First-principles data

[DFT (r2SCAN)] orthorhombic Pt2B (Pnnm, No. 58): total magnetic moment per atom = 0.0 μB/atom
[r2SCAN+rVV10] monoclinic (NO)F·4HF (Cc, No. 9): total magnetic moment per atom = 0.0 μB/atom